Crystal	Symmetry	System	Method	Remark	Result
4H-SiC	P63mc	Ba on Si's site, on the 2a site with 4 C neighbours at a mean 1.88 Å	DD-RSH-CAM	-	emission FWHM at 300 K for electron capture in charge state 0 0.43 eV
ceria (cerium dioxide)	-	Si interstitial defect	DD-RSH-CAM	a lower state may be missing; this method missed its lab check on levels	PL band width W(300 K) for hole capture by the +3 state 0.70 eV
ordered Hf0.5Zr0.5O2	P-1	W incorporated on the Zr sublattice, alloy with ordered site occupancies	DD-RSH-CAM	-	PL band width W(300 K) for hole capture by the +1 state 0.69 eV
cassiterite (stannic oxide)	-	Mo incorporated on the Sn sublattice	HSE06	-	emission FWHM at 300 K for electron capture in charge state +2 0.63 eV
Al3N4Y	Cm	Na incorporated on the Al sublattice, chemically ordered alloy, 2a site, 4 N neighbors, mean bond length 1.95 Å	DD-RSH-CAM	-	emission FWHM at 300 K for electron capture in charge state -1 0.58 eV
alpha-silicon nitride	P31c	Fe incorporated on the Si sublattice, 6c site, 4-fold coordinated by nitrogen, average site–N distance 1.74 Å	DD-RSH-CAM	this method missed its lab check on levels	PL band width W(300 K) for hole capture by the -2 state 0.67 eV
beta-gallium(III) oxide	C2/m	W interstitial defect	HSE06	a lower state may be missing; this method missed its lab check on levels	PL band width W(300 K) for hole capture by the +4 state 0.69 eV
sinoite (disilicon dinitride oxide)	-	Pt incorporated on the Si sublattice	HSE06	-	PL band width W(300 K) for hole capture by the -2 state 0.69 eV
zincblende zinc(II) selenide	F-43m	Ag incorporated on the Zn sublattice	DD-RSH-CAM	this method missed its lab check on levels	emission FWHM at 300 K for electron capture in charge state 0 0.24 eV
zincblende gallium(III) phosphide	-	Ru incorporated on the Ga sublattice	DD-RSH-CAM	-	PL band width W(300 K) for hole capture by the -1 state 0.30 eV
wurtzite aluminum nitride	-	Au incorporated on the Al sublattice	DD-RSH-CAM	-	PL band width W(300 K) for hole capture by the -2 state 0.54 eV
rutile titania	P4_2/mnm	C interstitial defect	HSE06	a lower state may be missing; this method missed its lab check on levels	PL band width W(300 K) for hole capture by the +3 state 0.73 eV
ordered In0.125Al0.875N	Cm	Na incorporated on the Al sublattice, chemically ordered alloy, 2a site, 4 N neighbors, mean bond length 1.91 Å	HSE06	-	emission FWHM at 300 K for electron capture in charge state -1 0.56 eV
zirconium dioxide (ZrO2)	Pca2_1	Ba incorporated on the Zr sublattice	DD-RSH-CAM	-	emission FWHM at 300 K for electron capture in charge state -1 0.84 eV
zinc telluride (ZnTe)	F-43m	Ni interstitial defect	HSE06	a lower state may be missing; this method missed its lab check on levels	PL band width W(300 K) for hole capture by the 0 state 0.29 eV
Dy2O3	Ia-3	W on Dy's site, on the 8a site with 6 O neighbours at a mean 2.28 Å	DD-RSH-CAM	-	PL band width W(300 K) for hole capture by the +2 state 0.74 eV